Simulation summary

dielectric-dependent PBE0 predicts that the GaN–a-Al0.7P0.3O1.31N0.33 interface (remark: a learned potential made the glass) has a calculated band-gap energy of the gate insulator of 6.821 eV.

dielectric-dependent PBE0 gives the GaN–a-Pr0.9Sr0.1O1.45 interface (remark: a learned potential made the glass; 4f levels left out) a calculated band-gap energy of the gate insulator of 4.901 eV.

dielectric-dependent PBE0 gives the GaN–a-Ta0.8Mg0.2O1.34N0.57 interface (remark: a learned potential made the glass) a calculated band-gap energy of the gate insulator of 3.915 eV.

dielectric-dependent PBE0 predicts that the 4H-SiC–a-Ge0.9Hf0.1O1.22N0.52 interface (remark: a learned potential made the glass) has a calculated band-gap energy of the gate insulator of 4.644 eV.